- exchange reaction RuOF₄(g) + GeH₄(g) → RuH(O)F₃(g) + GeH₃F(g): ωB97X-D3(BJ) (remark: a species has a lower, rearranged form) newly formed Ru–H bond distance in product 1 1.56 Å, MBO(Ru–H) for the new bond in the first product 0.89, Hirshfeld charge of Ru in the first product 0.88 e